{"formula": "α-cristobalite SiO2(101) surface with 4.9 single silanol groups per nm²", "case": "band of the Mo-O stretch of OH bonded to Mo (mixed with the torsion of OH bonded to Mo; 2 modes per cell) at the reacting site after the step O-MoOCl3* + H2O → O-MoOCl2(OH)* + HCl (earlier: MoOCl4 binds at O-H and loses Cl as HCl), 1.6 nm² supercell", "xc": "rev-vdW-DF2", "remark": "such values missed their lab check in r2SCAN+rVV10; the product may have lower forms; less sure, as it couples to atoms that were held", "harmonic wavenumber (intensity-weighted mean) [cm-1]": 748}